Calculations on Y6Rh2Bi (Immm) with r2SCAN yield an enthalpy of formation of -0.7 eV per atom.
With r2SCAN, we obtain for Eu₂ScSbO₆ (No. 225) a NV (300 K) of 5.5e+21 per cm³ and a splitting between the top valence band and the next same-spin band of 0.00 eV.
Calculations on CaMnCuC (P4/nmm) with r2SCAN yield a C-site Vzz of 0.63 ×10²¹ V/m² and a C-site field-gradient asymmetry parameter of 0.00.
Calculations on LaAuSi (No. 194) with r2SCAN yield an average atomic basin volume of lanthanum from Bader analysis of 21.9 Å³, an average atomic basin volume of gold from Bader analysis of 26.8 Å³ and an average atomic basin volume of silicon from Bader analysis of 21.5 Å³.